Computed values

an isolated pair of neutral Ca and Ge atoms (lowest electronic state found) was studied in scalar-relativistic r²SCAN, where its energy of the next electron configuration found above the lowest (2.2 Å apart) equals 0.06 eV and its energy of the next electron configuration found above the lowest (2.4 Å apart) equals 0.32 eV.
Within scalar-relativistic r²SCAN, an isolated Be⁰–Tc⁰ atom pair (lowest-energy electronic state found) is found to have an energy of the next electron configuration found above the lowest (0.3 Å apart) of 0.60 eV, an energy of the next electron configuration found above the lowest (0.35 Å apart) of 0.29 eV, an energy of the next electron configuration found above the lowest (1 Å apart) of 0.56 eV, an energy of the next electron configuration found above the lowest (1.1 Å apart) of 0.38 eV, an energy of the next electron configuration found above the lowest (1.6 Å apart) of 0.82 eV and an energy of the next electron configuration found above the lowest (1.8 Å apart) of 0.43 eV.
an isolated pair of neutral Ni and Rb atoms (lowest electronic state found) was studied in scalar-relativistic r²SCAN, where its energy of the next electron configuration found above the lowest (2 Å apart) equals 0.51 eV and its energy of the next electron configuration found above the lowest (2.2 Å apart) equals 0.09 eV.
an isolated pair of neutral He and Be atoms (lowest electronic state found) was studied in scalar-relativistic r²SCAN, where its energy of the next electron configuration found above the lowest (0.4 Å apart) equals 0.35 eV, its energy of the next electron configuration found above the lowest (0.45 Å apart) equals 0.20 eV, its energy of the next electron configuration found above the lowest (0.5 Å apart) equals 0.09 eV, its energy of the next electron configuration found above the lowest (0.6 Å apart) equals 0.06 eV, its energy of the next electron configuration found above the lowest (0.7 Å apart) equals 0.12 eV and its energy of the next electron configuration found above the lowest (0.8 Å apart) equals 0.12 eV.